- LaYO2Se (P2_1/m, monoclinic): DFT (r2SCAN) vibrational Helmholtz free energy at 50 K 45 meV per atom, vibrational Helmholtz free energy at 100 K 42 meV per atom, vibrational Helmholtz free energy at 200 K 27 meV per atom, vibrational Helmholtz free energy at 298 K 3 meV per atom, vibrational Helmholtz free energy at 600 K -112 meV per atom, vibrational Helmholtz free energy at 1000 K -321 meV per atom